polar o-Hf0.5Zr0.5O2 with 6.25% of the cations replaced by Ti, Hf15Zr15Ti2O64 SQS supercell, one configuration, matched to the polar phase's (111) plane at +3% biaxial strain, own lowest-energy orientation by DFT (LDA) (remark: not checked against measurements) => short lattice constant of the pseudocubic cell 5.037 Å, intermediate-length cell edge in the pseudocubic setting 5.040 Å, pseudocubic long-axis length 5.265 Å
copper in Fm-3m, substitutional P-S pair (both on Cu sites), supercell, N_sites = 108 by DFT (r2SCAN) (remark: not checked against measurements; the two sharing one site, which wasn't tried, may be lower; only an order of magnitude, with no vibrational entropy) => log₁₀ Keq for the pairing reaction X + Y ⇌ XY at 100 °C (dilute limit, concentrations normalized per host atom) 3.0, log₁₀ Keq for the pairing reaction X + Y ⇌ XY at 400 °C (dilute limit, concentrations normalized per host atom) 2.2
α-quartz SiO2(0001) surface at a geminal hydroxyl coverage of 9.7 nm⁻², C atom (in C12H33N4Zr; bonded to 3 H and C; C-C 1.51 Å) of reacted Zr(NEtMe)4 (turned into C12H33N4Zr (with H from the slab, on O)), adsorption density 0.70 nm⁻² by r2SCAN+rVV10 (remark: other products may be lower) => internuclear distance of the carbon-hydrogen bond 1.09 Å, height above the topmost non-hydrogen atom of the adsorbate-free surface 3.5 Å
amorphous Si44O66 (SiOₓ, x = 1.5), reaction Si-O + HF → Si-F + H-O of one molecule with one Si-O bond, single typical site: bond length 1.64 Å, Si under attack with 4 O neighbors, departing O with 2 Si neighbors and a bond angle of 124° by r2SCAN+rVV10 (remark: this method missed its lab check on reaction energies; the glass is a bond-switching model) => free energy change of the reaction at 25 °C with every gaseous species at 1 bar 0.74 eV, free energy change of the reaction at 400 °C with every gaseous species at 1 bar 1.29 eV, free energy change of the reaction at 900 °C with every gaseous species at 1 bar 1.99 eV
one Bi atom on free-standing monolayer graphene with a pore from four removed atoms (one C and its three nearest neighbours) edged by 6 atoms each bearing one H by HSE06+rVV10 on r2SCAN+rVV10 geometries (remark: not checked against measurements) => ΔE‡ for passage through the sheet, relative to the landing site 1.32 eV, barrier to cross the sheet from its most stable binding site 1.38 eV
SiO* → O* + Si* on Al/Rh-terminated RhAl(110) by rev-vdW-DF2 => transition-state O–Si bond length for the bond being broken 2.58 Å, ν_imag of the transition state (magnitude, slab frozen) 121 1/cm, q_Bader(ads) at the TS -0.90 e, ZPVE correction to the forward barrier height -0.04 eV
O vacancy near the amorphous HfO2/amorphous In3GaZn2O8 interface, 0.4 Å deep in the a-HfO2 layer measured from interface 1, bonded to 2 Hf, 1 In and 1 Zn by hybrid DFT (HSE06) (remark: one site in one model) => total spin magnetization in charge state +2 0.00 Bohr magnetons, shortest Zn-In distance across the vacancy in charge state +2 3.26 Å
a-InGaZnO4 (low density, 5.53 g/cc), O atom (bonded to 1 In and 2 Ga at 1.84 to 2.15 Å), defect-free, melt-quenched sample 4 by r2SCAN with semicore states (remark: such values missed their lab check; a learned potential made the glass) => nuclear quadrupole coupling constant C_Q of ¹⁷O 5.25 MHz